{"compound": "Au2KAs4", "space_group": "#139", "method": "r²SCAN", "net magnetic moment [μB per atom]": 0.00}
{"compound": "Au3TlSe2", "space_group": "#12", "method": "GGA-PBEsol", "net magnetic moment [μB per atom]": 0.00}